Calculated properties

Calculations on an O atom (in CO; bonded to C; one of 2 alike) of reacted W(CO)6 (split into C4O4W (on Ir) and 2 × CO (on Ir)) on bare Ir(111) (coverage 0.98 per nm²) with r²SCAN+rVV10 (remark: other products may be lower) yield an internuclear distance of the oxygen-carbon bond of 1.15 angstrom and a height along the surface normal, measured from the adsorbate-free slab's topmost heavy atom of 3.2 angstrom.
Calculations on the 5-cation-layer free-standing (100) slab of NaCl-type AlN (Fm-3m) (before adsorption) with one-shot HSE06 on r²SCAN+rVV10 orbitals and geometries (remark: not checked against measurements; the k-mesh can miss a band edge) yield a VBM depth below the mean vacuum level of the two faces of 5.53 eV, a depth of the conduction band minimum below the vacuum level, averaged over both faces of 1.09 eV and a computed bandgap energy (counting any surface states) of 4.43 eV.
Calculations on the reaction Al(OCH3)2* + CH3OH(g) → Al(OCH3)3* + H* (on O) at a top Al atom (originally bonded to 3 O) on bare amorphous Al2O3 (1.11 nm² cell) with ωB97M-V//r²SCAN+rVV10 (remark: not checked against measurements; one patch of a glass that a learned potential made) yield a ligand-uptake reaction energy of -0.84 eV.
With HSE06 hybrid DFT, we obtain for interstitial Al in zinc-blende InP in F-43m (in the lowest form on its migration path) (remark: the same calculation in r2SCAN missed its lab check) a relaxation volume ΔV_rel of the +3 charge state, Fermi energy at the valence band edge of 24.0 Å³ and an Ω_rel for q = +3 with EF at the conduction-band minimum of 66.5 Å³.
Calculations on a Zn atom (bonded to 5 O; 3.92 Å from the defect) at interstitial H (charge -1; as H on metal; nearest metals Zn at 1.8 Å, Ga at 1.8 Å, In at 2.1 Å, In at 2.7 Å and Zn at 3.1 Å) in InGaZnO4 (amorphous) with r2SCAN meta-GGA (remark: not checked against measurements; a learned potential made the glass; usually not the lowest form at this charge; without the cell's charged background, about 0.2 eV higher per unit of positive charge; with the core hole its sign may differ) yield an initial-state zinc 1s core-electron binding energy minus its mean value in the film without defects of -0.05 eV and an initial-state Zn 1s core-level shift (CLS) from the same atom's binding energy in the pristine structure of -0.01 eV.
Calculations on the gas-phase reaction WF5 → WF4 + F with RPBE//PBE0-D3(BJ) yield a molar reaction enthalpy at 298 K of 447.9 kJ mol⁻¹.
Calculations on ligand exchange between [MoO3(OH)]⁻ and C2H5NO2 yielding [MoO3(C2H4NO2)]⁻ and H2O in aqueous solution (ligand, in any protonation state: acetohydroxamate) with PBE0-D3(BJ)/SMD//B3LYP-D4 with 12 explicit outer waters (remark: not checked against measurements, and ωB97M-V/SMD's mean absolute error on binding constants is 1.8 log units) yield a log10 equilibrium constant (25 °C) of 1.4.
With rev-vdW-DF2, we obtain for the reaction SiCl3* → SiCl2* + Cl* on Mo(111) (remark: this method missed its lab check; further bonds break past the saddle) a forward activation barrier from the adsorbed reactant of 0.24 eV.